DFT results

crystal & symmetry & functional & formation energy [eV per atom] \\
\hline
K$_{2}$Sn$_{2}$S$_{5}$ & #15 & PBEsol & -0.78 \\